First-principles data

ZnHgTe2 in P-4m2, #115 / PET-MAD-S 1.6 (machine-learned potential) / volume per atom 31.8 Å³ per atom
VSe2 (vanadium(IV) selenide), atomically thin sheet, uniaxially strained by +0.5% along a shortest lattice vector / DFT-PBEsol (remark: not the ground state) / mean nearest-neighbour (NN) spacing 2.461 Å / separation of the outermost nuclei along the surface normal 3.162 Å / shortest bond length from V to its first coordination sphere 2.461 Å / maximum first-shell V–neighbour separation r_max 2.465 Å / in-plane lateral strain -0.068 %